DFT results

r²SCAN predicts that a complex of a fluorine interstitial defect and phosphorus at a substitutional site in diamond-cubic Ge (using measured cell parameters, net charge 0) has a mean Bader charge on 3 Ge atoms at 6.2 Å from the defect centre of -0.03 e. r²SCAN+rVV10 gives XeF2(ads) on a-SiO2, Si-CH3 site density 4.1 /nm² (molecular adsorbate, areal density 0.69 nm⁻²) (remark: one small patch, and a learned potential made the glass; at best metastable, as a reacted form is lower in r2SCAN+rVV10) an energy cost of deforming the surface to its adsorbed geometry of 0.06 eV, a molecular deformation energy on adsorption of 0.00 eV, a ΔE_int of the deformed adsorbate and slab of -0.55 eV, a change in nonlocal dispersion energy on adsorption of -0.36 eV, a ΔZPE_ads of 0.02 eV and a harmonic wavenumber of the highest-frequency adsorbate mode of 523 cm^-1.